Computed values

At the r2SCAN meta-GGA level, HfTaGe (100) [No. 139] (7.7 Å thin film) shows an average distance from each atom to its closest neighbor of 2.742 angstrom, a geometric slab thickness excluding atomic radii of 6.101 angstrom and a shortest interatomic distance d_min of 2.715 angstrom.